Calculated properties

Calculations on CuAl2O4 (copper aluminate) (space group Fd-3m) with WC (remark: doubtful: a missing or small moment may come from starting with too little spin, or none) yield a net magnetic moment μ of 0.00 μB/atom.

Calculations on VTiC2 (space group P-6m2) with r2SCAN yield a ΔHf of -0.66 eV/atom.

With PBEsol, we obtain for AlWMo (space group Imm2) a density of electronic states g(E) within roughly 0.2 eV on either side of the Fermi level of 0.650 states/eV per atom and an avg. Fermi velocity vF of 4.791 10⁵ m/s.

With PBEsol, we obtain for PdAuAg6 (space group P4/mmm) (ε_biax = -2.4% in the (001) plane) a cell volume per atom of 16.2 Å3/atom.

With r²SCAN+D3(BJ)-ATM, we obtain for HfZrTi2O8 (space group Pmm2) ([001]–[010] shear strain: +3%) an electron effective mass m* of 0.80 m₀.

With rev-vdW-DF2, we obtain for Cd2OS (space group P3m1) (ε_biax = +2.4% in the (0001) plane) a total energy per atom referenced to zero strain of 6.760 meV atom⁻¹ and a mean in-plane stress σ∥ (positive = tensile) of 2.043 GPa.

With PBE+D3(BJ), we obtain for Tl2Ga2SSe3 (space group P3m1) a cell volume per atom of 26.6 Å3/atom.

Calculations on Ta3Nb2VN6 (space group P3) ((0001) biaxial strain, ε∥ = +2.4%, ε⊥ = 0) with r2SCAN yield a density of electronic states g(E) within roughly 0.4 eV on either side of the Fermi level of 0.146 states/eV per atom, a total energy per atom referenced to zero strain of 28.11 meV atom⁻¹ and a mean in-plane stress σ∥ (positive = tensile) of 16.12 GPa.

With PBE, we obtain for RuIrCu6Al8 (space group Cmmm) a density of electronic states g(E) within roughly 0.4 eV on either side of the Fermi level of 0.296 states/eV per atom.

Calculations on YTaO4 (yttrium tantalate) (space group Cmmm) with WC yield a reciprocal of the direction-averaged inverse hole effective mass of 2.279 m₀.

Calculations on Cd3MgZn2O6 (space group P31m) (ε_[11-20] = -0.5%, uniaxial) with r2SCAN yield a lowest zone-center optical phonon frequency (negative if imaginary) of 70.93 1/cm.

With PET-OMat-S (machine-learned potential), we obtain for TiSiO4 (titanium orthosilicate) (space group Cmmm) (remark: without LO-TO splitting) a highest optical phonon frequency at Γ of 830 1/cm.